Cd3Pd (Pm-3m) was studied in PET-OMAD-S (machine-learned potential), where its volume per atom equals 18 Å^3/atom.